DFT results

Q: What does LAK + Boltzmann transport with a constant mean free path give for RuSn2 [I4/mcm] (r2SCAN structure) (remark: the same calculation in r2SCAN missed its lab check)?
A: The 295 K Hall concentration (unsigned, from the mean Hall coefficient) is 3.76 ×10²² cm⁻³ and the 295 K Hall mobility per nm of MFP is 1.51 cm²/Vs.

Task: estimate the r2SCAN + Boltzmann transport with a constant mean free path result for Zr₂CuSi₄ [No. 63] (r2SCAN structure, axes c < a < b) (remark: this method missed its lab check; so anisotropic that a polycrystal's value can lie far from the mean).
Answer: 295 K Hall concentration (unsigned, from the mean Hall coefficient) 0.852 ×10²² cm⁻³ and 295 K Hall mobility per nm of MFP 3.10 cm²/Vs